We ran DFT-PBEsol on HfNiSi (space group F-43m) and found that its E_form is -0.85 eV per atom.
We ran DFT (LDA) on Hg2Zn3SeTe4 (space group Imm2) and found that its E_form is -0.30 eV per atom.
When SnWSe5 (space group I4mm) is calculated with DFT-PBE (remark: doubtful: it includes the strain energy of another functional's geometry), the E_form is 0.13 eV per atom.
When a 2D slab of Sn2W2MoS10 is calculated with DFT-PBEsol, the E_form is -0.47 eV per atom.